Computed values

Mo3W (Fm-3m, #225) was studied in DFT-PBEsol, where its bulk modulus K equals 292 GPa.